Computed values

## RhSnTe (P21/c), at 1.5 GPa
M05-2X results
computed electronic band gap: 2.73 eV

## La3CuSnS7 (P63)
LDA results
remark: doubtful: it includes the strain energy of another functional's geometry
formation enthalpy: -1.68 eV per atom

## CuMgCl3 (R-3)
HSE06 results
formation enthalpy: -1.44 eV per atom

## Hg2CdMgTe4 (Pmm2)
PBEsol results
formation enthalpy: -0.36 eV per atom

## CuEuSH (P4/nmm)
Hartree-Fock results
net spin moment: 1.75 Bohr magnetons per atom

## Gd2Sc2O (P4/mmm), at 8 GPa
PBEsol results
average volume per atom: 19.2 Å³ per atom

## Ti2SiN (R-3m)
HSE06 results
remark: without LO-TO splitting
highest Γ-point phonon frequency: 628 cm-1

## CuPt-ordered Ga2PAs (R3m), at 2 GPa
r2SCAN results
remark: doubtful: differences from other cells or methods may come from unequal k-meshes, smearings or other settings
wavenumber of the lowest-lying optical phonon at the Brillouin zone centre (negative if imaginary): 74.20 cm-1